{"formula": "cubic SrVO3", "sg": "Pm-3m", "xc": "DFT-PBEsol", "E_f [eV/atom]": -2.8}